Relaxed structures from a DFT study of these cases:
- a bilayer of MoSSe (S-Mo-Se from the bottom) on MoSSe (Se-Mo-S from the bottom) in AbA BcB stacking; under a vertical pressure of 8 GPa, sites lettered from the bottom, anions in capitals
- a bilayer of MoSSe (S-Mo-Se from the bottom) on MoSSe (Se-Mo-S from the bottom) midway between AbA BcB and AbA CaC stacking; under a vertical pressure of 8 GPa, sites lettered from the bottom, anions in capitals
- a bilayer of MoSSe (S-Mo-Se from the bottom) on MoSSe (Se-Mo-S from the bottom) in AbA AbA stacking; under a vertical pressure of 8 GPa, sites lettered from the bottom, anions in capitals
- a bilayer of MoSSe (S-Mo-Se from the bottom) on MoSSe (Se-Mo-S from the bottom) sliding from AbA BcB to AbA CaC stacking; under a vertical pressure of 8 GPa, sites lettered from the bottom, anions in capitals
- a bilayer of MoSSe (S-Mo-Se from the bottom) on MoSSe (Se-Mo-S from the bottom) with its upper layer shifted 1/6 of the cell's long diagonal from AbA AbA stacking; under a vertical pressure of 8 GPa, sites lettered from the bottom, anions in capitals
- a bilayer of MoSSe (S-Mo-Se from the bottom) on MoSSe (Se-Mo-S from the bottom) with its upper layer shifted 5/12 of the cell's long diagonal from AbA AbA stacking; under a vertical pressure of 8 GPa, sites lettered from the bottom, anions in capitals

They can include metastable forms, forms that only their symmetry keeps from distorting, and reference structures, such as a clean host or a free molecule. Many lattices were held, and may come from another functional.

A free-standing sheet (2 Mo, 2 S and 2 Se atoms), relaxed in r2SCAN+rVV10 under a vertical pressure of 8 GPa:
6
Lattice="2.802 -1.6178 0 2.802 1.6178 0 0 0 24" pbc="T T F"
Se 0 0 7.257
Mo 1.868 0 8.927
S 0 0 10.432
S 0 0 13.568
Mo 1.868 0 15.073
Se 0 0 16.743

A free-standing sheet (2 Mo, 2 S and 2 Se atoms), relaxed in r2SCAN+rVV10 with the layers' lateral shift held under a vertical pressure of 8 GPa:
6
Lattice="2.802 -1.6178 0 2.802 1.6178 0 0 0 24" pbc="T T F"
Se 0.014 0 7.39
Mo 1.87 0 9.059
S 5.589 0 10.565
S 0.949 0 13.435
Mo 2.8 0 14.94
Se 0.921 0 16.61

A free-standing sheet (2 Mo, 2 S and 2 Se atoms), relaxed in r2SCAN+rVV10 under a vertical pressure of 8 GPa:
6
Lattice="2.802 -1.6178 0 2.802 1.6178 0 0 0 24" pbc="T T F"
Se 0 0 7.543
Mo 1.868 0 9.211
S 0 0 10.719
S 1.868 0 13.283
Mo 3.736 0 14.787
Se 1.868 0 16.457

A free-standing sheet (2 Mo, 2 S and 2 Se atoms), relaxed in r2SCAN+rVV10 with the layers' lateral shift held under a vertical pressure of 8 GPa:
6
Lattice="2.802 -1.6178 0 2.802 1.6178 0 0 0 24" pbc="T T F"
Se 5.599 0 7.521
Mo 1.868 0 9.19
S 0.005 0 10.697
S 2.331 0 13.304
Mo 4.204 0 14.809
Se 2.338 0 16.479

A free-standing sheet (2 Mo, 2 S and 2 Se atoms), relaxed in r2SCAN+rVV10 with the layers' lateral shift held under a vertical pressure of 8 GPa:
6
Lattice="2.802 -1.6178 0 2.802 1.6178 0 0 0 24" pbc="T T F"
Se 5.603 0 7.503
Mo 1.869 0 9.172
S 0.001 0 10.677
S 2.803 0 13.323
Mo 4.671 0 14.828
Se 2.801 0 16.497

A free-standing sheet (2 Mo, 2 S and 2 Se atoms), relaxed in rev-vdW-DF2 under a vertical pressure of 8 GPa:
6
Lattice="2.7953 -1.6139 0 2.7953 1.6139 0 0 0 24" pbc="T T F"
Se 0 0 7.251
Mo 1.864 0 8.938
S 0 0 10.454
S 0 0 13.546
Mo 1.864 0 15.062
Se 0 0 16.749

A free-standing sheet (2 Mo, 2 S and 2 Se atoms), relaxed in rev-vdW-DF2 with the layers' lateral shift held under a vertical pressure of 8 GPa:
6
Lattice="2.7953 -1.6139 0 2.7953 1.6139 0 0 0 24" pbc="T T F"
Se 0.015 0 7.386
Mo 1.865 0 9.073
S 5.574 0 10.589
S 0.947 0 13.411
Mo 2.793 0 14.927
Se 0.918 0 16.614

A free-standing sheet (2 Mo, 2 S and 2 Se atoms), relaxed in rev-vdW-DF2 under a vertical pressure of 8 GPa:
6
Lattice="2.7953 -1.6139 0 2.7953 1.6139 0 0 0 24" pbc="T T F"
Se 0 0 7.547
Mo 1.864 0 9.231
S 0 0 10.751
S 1.864 0 13.251
Mo 3.727 0 14.766
Se 1.864 0 16.453

A free-standing sheet (2 Mo, 2 S and 2 Se atoms), relaxed in rev-vdW-DF2 with the layers' lateral shift held under a vertical pressure of 8 GPa:
6
Lattice="2.7953 -1.6139 0 2.7953 1.6139 0 0 0 24" pbc="T T F"
Se 5.585 0 7.524
Mo 1.864 0 9.209
S 0.005 0 10.728
S 2.325 0 13.274
Mo 4.194 0 14.789
Se 2.333 0 16.476

A free-standing sheet (2 Mo, 2 S and 2 Se atoms), relaxed in rev-vdW-DF2 with the layers' lateral shift held under a vertical pressure of 8 GPa:
6
Lattice="2.7953 -1.6139 0 2.7953 1.6139 0 0 0 24" pbc="T T F"
Se 5.589 0 7.504
Mo 1.864 0 9.19
S 0.001 0 10.707
S 2.796 0 13.293
Mo 4.659 0 14.81
Se 2.794 0 16.496

A free-standing sheet (2 Mo, 2 S and 2 Se atoms), relaxed in optB86b-vdW under a vertical pressure of 8 GPa:
6
Lattice="2.7932 -1.6127 0 2.7932 1.6127 0 0 0 24" pbc="T T F"
Se 0 0 7.248
Mo 1.862 0 8.935
S 0 0 10.452
S 0 0 13.548
Mo 1.862 0 15.065
Se 0 0 16.752

A free-standing sheet (2 Mo, 2 S and 2 Se atoms), relaxed in optB86b-vdW with the layers' lateral shift held under a vertical pressure of 8 GPa:
6
Lattice="2.7932 -1.6127 0 2.7932 1.6127 0 0 0 24" pbc="T T F"
Se 0.014 0 7.382
Mo 1.864 0 9.069
S 5.57 0 10.586
S 0.946 0 13.414
Mo 2.791 0 14.931
Se 0.918 0 16.618

A free-standing sheet (2 Mo, 2 S and 2 Se atoms), relaxed in optB86b-vdW under a vertical pressure of 8 GPa:
6
Lattice="2.7932 -1.6127 0 2.7932 1.6127 0 0 0 24" pbc="T T F"
Se 0 0 7.543
Mo 1.862 0 9.228
S 0 0 10.748
S 1.862 0 13.254
Mo 3.724 0 14.77
Se 1.862 0 16.457

A free-standing sheet (2 Mo, 2 S and 2 Se atoms), relaxed in optB86b-vdW with the layers' lateral shift held under a vertical pressure of 8 GPa:
6
Lattice="2.7932 -1.6127 0 2.7932 1.6127 0 0 0 24" pbc="T T F"
Se 5.581 0 7.52
Mo 1.862 0 9.205
S 0.005 0 10.725
S 2.324 0 13.277
Mo 4.191 0 14.793
Se 2.331 0 16.481

A free-standing sheet (2 Mo, 2 S and 2 Se atoms), relaxed in optB86b-vdW with the layers' lateral shift held under a vertical pressure of 8 GPa:
6
Lattice="2.7932 -1.6127 0 2.7932 1.6127 0 0 0 24" pbc="T T F"
Se 5.585 0 7.499
Mo 1.863 0 9.186
S 0.001 0 10.704
S 2.794 0 13.296
Mo 4.656 0 14.814
Se 2.792 0 16.501

A free-standing sheet (2 Mo, 2 S and 2 Se atoms), relaxed in LDA under a vertical pressure of 8 GPa:
6
Lattice="2.7553 -1.5908 0 2.7553 1.5908 0 0 0 24" pbc="T T F"
Se 0 0 7.293
Mo 1.837 0 8.966
S 0 0 10.47
S 0 0 13.53
Mo 1.837 0 15.034
Se 0 0 16.707

A free-standing sheet (2 Mo, 2 S and 2 Se atoms), relaxed in LDA with the layers' lateral shift held under a vertical pressure of 8 GPa:
6
Lattice="2.7553 -1.5908 0 2.7553 1.5908 0 0 0 24" pbc="T T F"
Se 0.014 0 7.438
Mo 1.838 0 9.111
S 5.495 0 10.616
S 0.933 0 13.384
Mo 2.754 0 14.888
Se 0.905 0 16.562

A free-standing sheet (2 Mo, 2 S and 2 Se atoms), relaxed in LDA under a vertical pressure of 8 GPa:
6
Lattice="2.7553 -1.5908 0 2.7553 1.5908 0 0 0 24" pbc="T T F"
Se 0 0 7.612
Mo 1.837 0 9.282
S 0 0 10.792
S 1.837 0 13.211
Mo 3.674 0 14.715
Se 1.837 0 16.389

A free-standing sheet (2 Mo, 2 S and 2 Se atoms), relaxed in LDA with the layers' lateral shift held under a vertical pressure of 8 GPa:
6
Lattice="2.7553 -1.5908 0 2.7553 1.5908 0 0 0 24" pbc="T T F"
Se 5.505 0 7.588
Mo 1.837 0 9.259
S 0.006 0 10.767
S 2.292 0 13.234
Mo 4.134 0 14.739
Se 2.299 0 16.412

A free-standing sheet (2 Mo, 2 S and 2 Se atoms), relaxed in LDA with the layers' lateral shift held under a vertical pressure of 8 GPa:
6
Lattice="2.7553 -1.5908 0 2.7553 1.5908 0 0 0 24" pbc="T T F"
Se 5.509 0 7.566
Mo 1.837 0 9.238
S 0.001 0 10.744
S 2.757 0 13.256
Mo 4.593 0 14.762
Se 2.753 0 16.434

A free-standing sheet (2 Mo, 2 S and 2 Se atoms), relaxed in r2SCAN+rVV10 with the layers' lateral shift held under a vertical pressure of 8 GPa:
6
Lattice="2.802 -1.6178 0 2.802 1.6178 0 0 0 24" pbc="T T F"
Se 2.801 1.605 7.456
Mo 1.868 -0.002 9.126
S 2.803 -1.604 10.631
S 2.803 0.39 13.369
Mo 4.67 0.406 14.874
Se 2.801 0.417 16.544
